We ran PBEsol ΔSCF on r2SCAN+rVV10 geometries on an O atom (in C2H5O; bonded to C, and to 3 Ru of the surface) of reacted MeCHO (turned into C2H5O (with H from the slab, on Ru)) on Ru(0001) slab with H adatoms in threefold fcc sites at full monolayer coverage (surface coverage 0.99 nm⁻²) (remark: other products may be lower) and found that its oxygen 1s electron binding energy below the Fermi level after calibration against a single experimental peak is 531.56 eV. When interstitial Cu at the I3 (T2) stacking fault on (0001) in Ge (P63/mmc) (charge +1) is calculated with r2SCAN (VASP) (remark: not checked against measurements; the reference site may not be converged), the segregation energy E_seg for the most favourable site at or adjacent to the fault (negative for binding) is 0.057 eV. When the reaction H* + H* → H2(g) (recombinative desorption) at the two atoms of one dimer (Si-H and Ge-H) on H-covered Si(001)-2×1 (2.36 nm² cell) is calculated with transition-state theory on RPBE//r2SCAN+rVV10 (remark: r2SCAN+rVV10 missed its lab check on barriers; a higher saddle may lie on the way; other bonds change too; the surface rearranged as it relaxed), the decadic logarithm of the kinetic constant for passing over the barrier, k in s⁻¹, at 400 °C is -1.7, the decadic logarithm of the kinetic constant for passing over the barrier, k in s⁻¹, at 600 °C is 1.8, the decadic logarithm of the kinetic constant for passing over the barrier, k in s⁻¹, at 800 °C is 4.0 and the decadic logarithm of the kinetic constant for passing over the barrier, k in s⁻¹, at 1000 °C is 5.5. When one H2O molecule in HfSiO4 in the amorphous state (bottleneck geometry for a single cell: centre to nearest atom of the empty glass 1.37 Å, shortest guest–glass separation H···O 1.70 Å) is calculated with PBE0-D3(BJ) on r2SCAN+rVV10 geometries (remark: not checked against measurements; a learned potential made the glass; bonds of the glass change; for the intact gas, which may also react with the glass; the barrier is only a lower bound for its path), the permeation energy barrier ΔE_perm (top of the easiest pathway through the glass, with the free gas as zero) is 0.38 eV and the bottleneck energy of the easiest diffusion path through the glass, relative to the most stable site is 1.56 eV. We ran HSE06 ΔSCF on r2SCAN geometries on an O atom (neighbours Ga at 1.92 Å (which has 4 O), In at 2.07 Å (5 O), In at 2.24 Å (6 O)) in amorphous indium gallium oxide with an atomic In:Ga ratio of 3:1 (sample 3, generated by quenching, no defect introduced) (remark: not checked against measurements; a learned potential made the glass) and found that its ΔBE(O 1s) relative to the O mean in the defect-free film is 0.42 eV. When benzaldehyde adsorbed on bare TiN(100) (not dissociated, surface concentration 0.86E14 cm-2) is calculated with r2SCAN+rVV10, the shortest C_ads–Ti_surf bond distance is 2.54 angstrom, the shortest O_ads–Ti_surf bond distance is 1.95 angstrom, the maximum change in C–O bond length upon adsorption is 0.131 angstrom, the largest change in C-C bond length on adsorption is -0.075 angstrom and the maximum change in C–H bond length upon adsorption is -0.018 angstrom. When the gas-phase oxidative-addition pathway from CuCl + NH3 to CuH(NH2)Cl is calculated with ωB97X-D3(BJ), the net charge on the Cu atom in reactant 1 by Hirshfeld partitioning is 0.42 e, the reacting N-H bond distance in reactant 2 is 1.01 angstrom, the BO_Mayer(N–H) of the reacting bond in reactant 2 is 1.00 and the q(N) (Hirshfeld, second reactant) is -0.33 e. We ran B2GP-PLYP-D3(BJ)//ωB97X-D3(BJ) on the gas-phase DI process e⁻ + AlH3(C2H4) → 2e⁻ + AlH3⁺ + C2H4 (remark: not checked against measurements) and found that its thermochemical threshold Eth(0 K) is 10.72 eV.